DFT results

We ran r2SCAN with semicore states on a Ga atom (bonded to 5 O at 1.86 to 2.01 Å) in amorphous InGaZnO4 (quenched, defect-free, sample ID 6) (remark: such values missed their lab check; a learned potential made the glass) and found that its nuclear quadrupole coupling constant C_Q of ⁷¹Ga is 14.3 MHz.
When a Ga atom (bonded to 5 O; to 4 O without the defect; 3.34 Å from the defect) at an O vacancy holding one H (charge -1; as H on metal; the missing O was bonded to 3 Ga; nearest metals Ga at 1.6 Å, Ga at 1.6 Å, Ga at 2.1 Å, Ga at 3.3 Å and Ga at 3.4 Å) in amorphous Ga2O3 is calculated with HSE06 on r2SCAN geometries (remark: such values missed their lab check; a learned potential made the glass; metals trap two of the electrons, and in HSE06 such forms are almost never as stable as charge +1), the nuclear quadrupole coupling constant C_Q of ⁷¹Ga is 11.4 MHz.